Crystal & Symmetry & Case & Theory & Remark & Result \\
\hline
KLiMnCl$_6$ & P312 & neutral $\mathrm{O_{i}}$ defect, 27 atoms per supercell & PBEsol & - & total magnetization of the cell 11 Bohr magnetons; largest on-site spin moment 2.756 Bohr magnetons \\
SrV$_3$O$_8$ & C2/m & - & HSE06 & doubtful & computed band gap 1.8 eV \\
MnFe$_2$Pt$_2$Ni$_5$ & C2/m & neutral $\mathrm{v_{Pt}}$ defect, supercell size: 30 atoms, reference: pure elements & MACE-MPA-0 (machine-learned potential) & - & E$_{form}$ 1.8 eV \\
ScAuIn & P$\bar{6}$2m & (10$\bar{1}$0)-oriented surface, film thickness 4.4 Å & HSE06 & doubtful: it includes the strain energy of another functional's geometry & surface energy per unit area 1.3 J m-2 \\
silver bismuth tungstate (AgBiW$_2$O$_8$) & C2/m & neutral $\mathrm{H_{i}}$ defect, 24 atoms per supercell & r²SCAN+D3(BJ) & - & total magnetization of the cell 1 Bohr magnetons \\
NbS3-I & P-1 & Zr substituting for Nb (site 2 of 2), 12.5% Zr & rVV10 & - & D(E) averaged from about 0.4 eV below to about 0.4 eV above E$_F$ 0.232 states/eV per atom \\
indium orthoniobate (InNbO$_4$) & Pnc2 & $\mathrm{Ge_{In}}$ defect, sublattice concentration 1/4 & HSE06 & doubtful: a missing or small moment may come from starting with too little spin, or none & computed max. energy gap near E$_F$ 4.237 eV; computed highest occupied to lowest unoccupied eigenvalue gap 0.000 eV \\
GaO & P41212 & - & r²SCAN+SOC & - & V/N 16 A^3/atom \\